DFT results

N_O defect in a-In-Ga-O (In/Ga = 1/1), O site, first coordination shell in the undefected structure: 2 Ga (1.84, 1.84 Å) + 1 In (2.18 Å)
functional: DD-PBE0
remark: a learned potential made the glass; not checked against measurements, and a related check on crystals missed; a single hole may be bound too weakly; one site in one model
(−/0) thermodynamic transition level below the conduction band edge: 0.76 eV
(−/0) thermodynamic transition level above the valence band edge: 2.99 eV

C on B's site in free-standing monolayer h-BN
functional: r2SCAN+rVV10
remark: the electrons may not be bound; the conduction band edge is a weakly bound state; such values missed their lab check
(−/0) thermodynamic transition level below the conduction band edge: -0.05 eV